Computed values

| Crystal | System | Method | Remark | Result |
|---|---|---|---|---|
| monoclinic HfO2(-111) ALD starting surface with 2.3 terminal hydroxyls and 2.3 bridging hydroxyls (OH) per nm² | reaction O-H* + O-Hf(NEt2)3* → (O)2Hf(NEt2)2* + HNEt2 (later ligand exchange; following O-H* + Hf(NEt2)4 → O-Hf(NEt2)3* + HNEt2; the grafted Hf is bonded to two O of the surface), slab model with a 1.31 nm² lateral cell | RPBE//r2SCAN+rVV10 | r2SCAN+rVV10 missed its lab check on barriers; a higher saddle may lie on the way; the path ends above the lowest product, and the step's own rise may be far lower | overall energy barrier including desorption (largest rise from any state to a later one) 0.45 eV |
| 4H-SiC(000-1), otherwise H-terminated | reaction SiF4(g) → SiF3* + F* (dissociative adsorption) at two neighbouring top atoms (bare C and bare C), slab model with a 0.98 nm² lateral cell | HSE06-D3(BJ)//r2SCAN+rVV10 | not checked against measurements | adsorption energy before reaction (negative if bound) -0.36 eV; product energy referenced to the separated reactants -2.10 eV |
| bare Al(111) | ordered monolayer of the phosphonic acid C10H6F17O3P (R-PO(OH)2 → RPO3H* + ½ H2, R = 1H,1H,2H,2H-perfluorodecyl), 2.9 molecules per nm², 1 per cell | rev-vdW-DF2 | this kind of calculation missed its lab check; such changes were mostly too negative; a thicker slab binds a little more weakly | work function difference (coated minus uncoated) -0.09 eV |
| gaseous CH2=C=CH2 | name: allene | G0W0@ωB97X-D3(BJ)//ωB97X-D3(BJ) | not checked against measurements | binding energy of occupied level 5 counted down from the HOMO, degenerate levels counted once 22.9 eV; binding energy of occupied level 6 counted down from the HOMO, degenerate levels counted once 25.3 eV |